| compound | theory | remark | dissociation energy at 0 K [eV] |
|---|---|---|---|
| the gas-phase dissociation Ru(MeCp)⁻ → Ru + MeCp⁻ | ωB97M-V//ωB97X-D3(BJ) | not checked against measurements; a ground state's spin is unsure; an atom's spin-orbit lowering may be too small | 2.02 |
| the gas-phase dissociation YCl2(OEt)⁺ → YCl2⁺ + OEt | ωB97M-V//ωB97X-D3(BJ) | not checked against measurements; a structure keeps a stray imaginary mode | 2.08 |
| gas-phase dissociation SiH2(OiPr)⁻ → SiH(OiPr)⁻ + H | ωB97M-V//ωB97X-D3(BJ) | not checked against measurements | 3.27 |
| the gas-phase dissociation SiH3(NHMe)⁺ → SiH2(NHMe) + H⁺ | ωB97M-V//ωB97X-D3(BJ) | not checked against measurements | 8.66 |